Within RPBE//rev-vdW-DF2, HCHO on the methylcyclopentadienyl-modified Rh(111) slab (initial MeCp surface density 1.9 per nm²) (in-plane cell area 1.57 nm²) (remark: the same calculation in rev-vdW-DF2 missed its lab check on clean surfaces) is found to have an E_ads (negative if bound) of -0.31 eV.
Within r²SCAN+rVV10//rev-vdW-DF2, (CH3)3CNH2 adsorbed on Ru(0001) precovered with 2,4-dimethylpentadienyl at 1.3 per nm² (1.59 nm² cell, dmpd: 2,4-dimethylpentadienyl) (remark: the same calculation in rev-vdW-DF2 missed its lab check on clean surfaces) is found to have an E_ads (negative if bound) of -1.39 eV.
chd adsorbed on Mo(110) precovered with 8.0 Cl per nm² (1.12 nm² cell, chd: 1,3-cyclohexadiene) was studied in RPBE//rev-vdW-DF2 (remark: the same calculation in rev-vdW-DF2 missed its lab check on clean surfaces), where its E_ads (negative if bound) equals 0.23 eV.
Within rev-vdW-DF2, NH-precovered Ir(111) (5.6 NH per nm²) with adsorbed IrH(PF3)4 (in-plane cell area 1.61 nm²) (remark: this method missed its lab check on clean surfaces; the layer has a lower arrangement that the search missed; the search may have missed a lower arrangement of the layer) is found to have an E_ads (negative if bound) of -0.77 eV.